CdSbS<sub>2</sub>Cl in #62, point defect Fe<sub>Sb</sub>
functional: r2SCAN with HSE06 band edges
remark: further charges may be stable
ZPL for capture of a valence-band hole (initial charge state -1): 1.27 eV
Franck-Condon shift d<sub>FC</sub> for capture of a hole by a center of charge -1: 0.36 eV
mean phonon energy E<sub>ph</sub> for capture of a hole by the -1 charge state: 28 meV
lower bound on the electron–phonon coupling strength (Huang–Rhys S) for hole capture at defect charge -1: 12.8
classical barrier height E<sub>b</sub> for nonradiative h⁺ capture at q = -1: 0.57 eV
peak emission energy E<sub>em</sub> for hole capture at charge -1 (if radiative): 0.91 eV

rock-salt BaO, point defect H<sub>i</sub>, in the growth regime where the defect forms most readily
functional: r2SCAN with HSE06 band edges
formation energy at the VBM for charge state +1: -1.21 eV
formation energy at the VBM for charge state -1: 4.30 eV

Al2Te5 in C2/m, (20-1) surface, ending in Te over Te and Al, from the bulk band edges
functional: HSE06
electron affinity (EA): 3.69 eV

rhombohedral LaAlO<sub>3</sub>, O vacancy (V<sub>O</sub>) diffusion, doubly positive
functional: RPA+ on r2SCAN's orbitals
remark: not checked against measurements
energy barrier of the second-shortest elementary jump (2.70 Å): 0.79 eV

β-Ga<sub>2</sub>O<sub>3</sub>, Mn hopping between interstitial positions, triply positive, unpaired electrons: 4
functional: r2SCAN
remark: this method missed its lab check
migration barrier along [0 1 0]: 0.60 eV

MgSiO<sub>3</sub> perovskite, point defect V<sub>Mg</sub>
functional: r2SCAN with HSE06 band edges
remark: further charges may be stable
luminescence band width at 300 K for capture of an electron by the defect with charge -1: 0.88 eV

Heusler Ni2NbGa in Fm-3m, (100) surface, ending in half a plane of Ni over NbGa
functional: r2SCAN
surface energy per unit area: 2.52 J/m²

YMo<sub>2</sub>SbO<sub>9</sub> in #15, point defect Cr<sub>Mo</sub>, frac. coords [0.25, 0.19, 0.7], Wyckoff symbol 8f
functional: r2SCAN with HSE06 band edges
remark: further charges may be stable
free-to-bound emission linewidth at 300 K (hole capture in charge state -1): 0.72 eV

AlTaO<sub>4</sub> in #109, point defect H<sub>i</sub>
functional: r2SCAN with HSE06 band edges
unpaired electron count at charge +1: 0.00
unpaired electron count at charge 0: 1
unpaired electron count at charge -1: 0.00

Ba<sub>2</sub>Mn(PO<sub>4</sub>)<sub>2</sub>(001) slab in #14, O-terminated, with Ba and PO<sub>2</sub> beneath, from the bulk band edges
functional: HSE06
valence band maximum below the vacuum level: 5.26 eV

PdIn in Pm-3m, neutral Pd vacancy, Pd-rich
functional: r2SCAN
E<sub>f</sub> (unrelaxed): 0.93 eV
ΔM<sub>net</sub>: 0.0 μ_B

In<sub>2</sub>Te<sub>3</sub> in #109, point defect V<sub>Te</sub>, Wyckoff site 8b, x = 0, y = 0.24, z = 0.23, growth conditions minimizing the defect formation energy
functional: r2SCAN+rVV10 with HSE06 band edges
formation energy at the VBM for charge state +2: 1.08 eV
formation energy at the VBM for charge state +1: 1.94 eV
formation energy at the VBM for charge state 0: 1.54 eV
formation energy at the VBM for charge state -1: 2.78 eV
formation energy at the VBM for charge state -2: 4.11 eV